wurtzite AlN [P63mc], Sc on Al's site next to Y on Al's site, charge -1, spin 1/2, about C1 symmetry, nucleus: Al with 4 N at 1.83 to 1.91 Å, 3.13 Å from the atom with the most spin by HSE06 (remark: the isotropic part lacks core polarization) => isotropic hyperfine parameter a for ²⁷Al 19.7 MHz, ²⁷Al anisotropic hyperfine constant b (A∥ = a + 2b) 0.90 MHz
corundum (Al₂O₃), complex formed by a substitutional carbon impurity at the aluminum site and a substitutional zinc impurity at the aluminum site, charge +1, spin 1/2, about C1 symmetry, nucleus: Al with 6 O at 1.86 to 1.96 Å, 1.91 Å from the atom with the most spin by r²SCAN on HSE06 geometries (remark: the isotropic part lacks core polarization) => isotropic hyperfine parameter a for ²⁷Al -15.4 MHz, ²⁷Al anisotropic hyperfine constant b (A∥ = a + 2b) 0.80 MHz